{"compound": "a-InGaZnO₄ at a low density of 5.53 g/cm³", "system": "O atom (bonded to 1 In, 1 Ga and 1 Zn; 3.02 Å from the defect) at interstitial H (charge -1; as a hydroxyl; nearest metals Ga at 2.3 Å, Zn at 2.4 Å, Zn at 2.7 Å, Ga at 2.8 Å and In at 2.9 Å)", "method": "r²SCAN", "remark": "such values missed their lab check; a learned potential made the glass; metals trap two of the electrons, and in HSE06 such forms are almost never as stable as charge +1", "¹⁷O C_Q [MHz]": -5.65, "electric field gradient asymmetry parameter": 0.60}
{"compound": "amorphous InGaZnO_x (In/Ga/Zn molar ratio 2/1/1)", "system": "O atom (bonded to 3 In and 1 Zn; to 2 In and 1 Zn without the defect; 3.63 Å from the defect) at interstitial H (charge -1; as a hydroxyl; nearest metals In at 2.7 Å, In at 2.8 Å, In at 2.9 Å, Ga at 2.9 Å and Ga at 2.9 Å)", "method": "HSE06 on r²SCAN geometries", "remark": "such values missed their lab check; a learned potential made the glass; metals trap two of the electrons, and in HSE06 such forms are almost never as stable as charge +1; includes a lasting rearrangement of the glass; the sign means little, as η is near 1", "¹⁷O C_Q [MHz]": 3.00}